Crystal	Space group	Case	Functional	Result
RuOCl4	I4	-	the Bethe-Salpeter equation for an X-ray absorption spectrum (on r2SCAN's bands)	Bethe–Salpeter O 1s photoabsorption cross section at the lowest-energy peak 6.09 Mb
AlGa₂InAs₄	I4̄2m	donors: 5, acceptors: 5, bias: 0.3	Kwant, on bands from HSE06 with spin-orbit coupling	tunneling current density at 0.3 V reverse bias 5.1 log₁₀ of A/cm²; zero-bias tunneling resistance -5.1 log₁₀ of Ω cm²; tunnel diode peak current density JP 3.6 log₁₀ of A/cm²
germanium monoselenide	Pca2₁	-	r2SCAN+D4	net magnetic moment μ 0.0 μB/atom
Mo₃W₂Mg₃N₁₀	P6₃/mmc	-	HSE06 hybrid DFT	calculated bandgap energy 0.8 eV
Zn₂Pd₂Sr	I4/mmm	-	r2SCAN meta-GGA	calculated bandgap energy 0.0 eV
AlInTe₂	R3m	-	r2SCAN meta-GGA	calculated bandgap energy 1.2 eV
Li6Mg2SnS6	R-3	-	TASK	TASK-calculated energy separation between the lowest direct gap and the fundamental gap 0.18 eV
SrSnSb2	I-42d	-	r2SCAN+rVV10	density 5.13 g/cm3; decomposition energy (negative if stable) 163 meV/atom; E_coh 3.19 eV per atom
Sc4AsSe3	P-3m1	-	DFT (PBEsol)	calculated bandgap energy 0.0 eV
ThBi₃Ba₄O₁₂	R3̄	nonmagnetic calculation	r2SCAN+rVV10	mean atomic volume 17 Å³/atom
MoNCl	Pmmn	-	r2SCAN meta-GGA	maximum local magnetic moment 0.52 μ_B; μ0M 0.00 T; spin polarization ratio at the Fermi energy (absolute value) 0.00 %; magnetic energy difference ΔE = E_other − EFM (lowest-energy other order) -54 meV per magnetic atom
ScGaTi4Nb2O16	P2	-	r2SCAN meta-GGA	net magnetic moment μ 0.0 μB/atom